Computed values

Within r²SCAN, silicon nitride (P63/m, No. 176) (β-Si3N4 type, (10-10) biaxial tension with equal in-plane strains, zero stress along the plane normal) is found to have a strain normal to the plane (at 12% biaxial strain) of -8.5 %, a strain normal to the plane (at 13% biaxial strain) of -9.3 % and a strain normal to the plane (at 13.5% biaxial strain) of -10.1 %.
Within r²SCAN+rVV10, the band of the torsion of OH bonded to Al (6 modes per cell) on AlN(10-10) with 1 ML OH atop surface Al and 1 ML H atop surface N (one per site) (supercell cross-section 0.9 nm²) (remark: not checked against measurements; less sure, as it couples to atoms that were held) is found to have an infrared intensity (per cell, field normal to the surface) of 15 km/mol.
An H on metal at an O vacancy holding two H (charge 0) in amorphous In-Zn-O with In:Zn = 1:5 was studied in r²SCAN (remark: such values missed their lab check, which had only other elements; a learned potential made the glass), where its size of the quadrupole coupling C_Q of ²H (mean over 4 sites) equals 0.064 MHz, its size of the quadrupole coupling C_Q of ²H (lowest of 4 sites) equals 0.052 MHz, its size of the quadrupole coupling C_Q of ²H (highest of 4 sites) equals 0.085 MHz and its scatter (1σ) of the size of the quadrupole coupling C_Q of ²H (over 4 sites) equals 0.015 MHz.
Hf0.5Zr0.5O2 in the tetragonal P42/nmc structure with Pb replacing 6.25% of the cations, charge-balanced by vacancies on 3.12% of the O sites (zero stress, one Hf15Zr15Pb2O62 special quasirandom structure (SQS)) was studied in HSE06 (remark: not checked against measurements; the tetragonal cell is distorted, and is tetragonal only on average), where its shortest edge of the pseudocubic cell equals 5.119 Å, its middle edge of the pseudocubic cell equals 5.131 Å and its longest edge of the pseudocubic cell equals 5.189 Å.
Within PBE0-D3(BJ)//ωB97X-D3(BJ), the gas-phase ion-pair formation e⁻ + Nb(O)H3 → Nb(O)H2⁺ (rearranged) + H⁻ + e⁻ (remark: not checked against measurements; a ground state's spin is unsure) is found to have a thermochemical threshold energy at 0 K of 10.07 eV.
Pca21-phase ZrO2 doped with 6.25% Y and 3.12% Ce (cation-site basis) and containing 1.56% compensating O vacancies (O-site basis) (zero stress, one Zr29Y2CeO63 special quasirandom structure (SQS)) was studied in LDA, where its lattice constant a equals 5.223 Å, its lattice constant b equals 5.044 Å and its lattice constant c equals 5.071 Å.
Vacancy-mediated Si diffusion in tantalum nitride (P-6m2, No. 187) (substitutional on the N site, paired with V_N) was studied in PBEsol on r²SCAN geometries (remark: the same calculation in r2SCAN missed its lab check; may not be converged with the cell's size), where its activation energy of diffusion at a fixed vacancy concentration equals 3.65 eV.
the gas-phase formation of TiClF3 and SiCl3F from TiF4 and SiCl4 via ligand exchange was studied in ωB97X-D3(BJ), where its activation entropy at 298 K and 1 bar (from separated reactants, singlet path) equals -154.0 J/(mol K) and its zero-point contribution to the activation enthalpy (from separated reactants, singlet path) equals 2.9 kJ/mol.
The reaction OH* + OctPO3H2 → C8H18O3P* + H2O (OctPO3H2 = octylphosphonic acid) on amorphous SiO2 with 4.1 OH/nm² (lateral cell area 2.90 nm², under 10 Pa of gas) was studied in transition-state theory on r²SCAN+rVV10 (remark: this method missed its lab check on sticking probabilities; one patch of a glass that a learned potential made; the slab has a lower form; with estimated vibrations), where its log10 of the net rate per site in s⁻¹, ignoring competing reactions (150 °C) equals 1.3, its log10 of the net rate per site in s⁻¹, ignoring competing reactions (250 °C) equals 2.6, its log10 of the net rate per site in s⁻¹, ignoring competing reactions (350 °C) equals 1.4 and its log10 of the net rate per site in s⁻¹, ignoring competing reactions (450 °C) equals 0.5.
The reaction O-H* + MoCl5 → O-MoCl4* + HCl at a full inhibitor layer of aniline (bound by aniline + OH* → C6H6N* + H2O; 2.7 per nm²), less one molecule per cell, on a-MoO3 with 4.1 OH/nm² (Mo native oxide model) (lateral cell area 1.46 nm², under 10 Pa of gas) was studied in transition-state theory on rev-vdW-DF2//r²SCAN+rVV10 (remark: not checked against measurements; from a constrained structure, not a true saddle; one patch of a glass that a learned potential made; the constraint may raise the top; with estimated vibrations), where its Arrhenius activation energy of the reaction from the adsorbed state (400 °C) equals 1.10 eV, its log10 of the rate constant of the reaction from the adsorbed state in s⁻¹ (400 °C) equals 4.9, its log10 of the reverse rate constant in s⁻¹ (400 °C) equals 10.7 and its log10 of the reaction probability per collision (400 °C) equals -1.1.
gas-phase bond cleavage in WCl2Br3⁻ yielding WCl2Br2 + Br⁻ was studied in ωB97M-V//ωB97X-D3(BJ) (remark: not checked against measurements; far from the other functionals), where its dissociation energy at 0 K equals 2.34 eV.
Within LAK on r²SCAN geometries, an In atom (bonded to 5 O; 3.29 Å from the defect) at an O vacancy holding one H (charge -1; as H on metal; the missing O was bonded to 1 In, 1 Ga and 1 Zn; nearest metals Ga at 1.8 Å, Zn at 2.1 Å, In at 2.3 Å, Zn at 2.9 Å and Zn at 3.2 Å) in low-density amorphous InGaZnO4 (5.24 g/cm³) (remark: such values missed their lab check, which had only other elements; a learned potential made the glass; it may ionize in a larger cell; metals trap two of the electrons, and in HSE06 such forms are almost never as stable as charge +1; the sign means little, as η is near 1) is found to have a quadrupole coupling C_Q of ¹¹⁵In of 178 MHz.